{"formula": "SrLaAuO₃", "sg": "No. 63", "xc": "r2SCAN", "splitting of the top two valence bands [eV]": 0.07}
{"formula": "rock-salt lead selenide", "xc": "r2SCAN+rVV10", "energy above the convex hull [meV/atom]": 0.0, "cohesive energy (E_coh) [eV atom⁻¹]": 3.57, "mass density [g/cm3]": 8.21, "formation energy with SOC [eV atom⁻¹]": -0.563, "experiment": "cohesive energy 523 kJ/mol (heats of formation), density 8.1 g/cm³ (clausthalite, 288 K), formation enthalpy -99.997 kJ/mol"}
{"formula": "ordered Rb₀.₇₅K₀.₂₅Cl", "sg": "No. 221", "xc": "r2SCAN+rVV10", "energy above the convex hull [meV/atom]": 11, "cohesive energy (E_coh) [eV atom⁻¹]": 3.35, "mass density [g/cm3]": 2.67}
{"formula": "Nb₂MoB₆", "sg": "No. 191", "xc": "r2SCAN", "4d orbital population per Nb atom (occupied states)": 4.1, "Nb 4d-band center vs. E_F (occupied states) [eV]": -4.57, "4d orbital population per Mo atom (occupied states)": 5.1, "Mo 4d-band center vs. E_F (occupied states) [eV]": -3.89, "2p orbital population per B atom (occupied states)": 2.5, "B 2p-band center vs. E_F (occupied states) [eV]": -6.28}
{"formula": "BaAu₂SnS₄", "sg": "No. 23", "xc": "r2SCAN+rVV10", "hole effective mass along the b axis [m₀]": 0.34, "hole mass parallel to the c-axis [m₀]": 0.55, "effective mass of holes in the a direction [m₀]": 1.7}
{"formula": "Y2MgS4", "sg": "Cmc21", "xc": "HSE06", "calculated E_g^dir [eV]": 2.70, "calculated band gap in the presence of spin-orbit coupling [eV]": 2.21, "experiment": "Y2MgS4 (monoclinic): band gap 2.38 eV"}
{"formula": "K₃Y₂BiS₆", "sg": "No. 12", "xc": "r2SCAN shifted to the HSE06 gap with spin–orbit coupling", "static refractive index n(0)": 2.34, "ε_∞": 5.49, "n(589 nm)": 2.51, "Δn(λ → ∞)": 0.164, "birefringence at a wavelength of 589 nm": 0.218, "Abbe number (ν_d)": 9.5}
{"formula": "InSI", "sg": "P21/c", "xc": "r2SCAN+rVV10 shifted to the HSE06 gap", "static refractive index n(0)": 2.31, "ε_∞": 5.34, "n(589 nm)": 2.46, "Δn(λ → ∞)": 0.073, "birefringence at a wavelength of 589 nm": 0.100, "Abbe number (ν_d)": 11}
{"formula": "Fr2RbTaTe4", "sg": "I-42m", "xc": "r2SCAN+rVV10", "E_form [eV atom⁻¹]": -0.93}
{"formula": "Pt₆Zn₈Ga", "sg": "No. 148", "xc": "r2SCAN", "4p orbital population per Ga atom (occupied states)": 2.5, "Ga 4p-band center vs. E_F (occupied states) [eV]": -4.46}
{"formula": "LiInRh₄O₈", "sg": "No. 216", "xc": "r2SCAN", "bulk elastic modulus [GPa]": 165}
{"formula": "LaYAl", "sg": "No. 187", "xc": "r2SCAN", "3p orbital population per Al atom (occupied states)": 2.4, "Al 3p-band center vs. E_F (occupied states) [eV]": -1.26}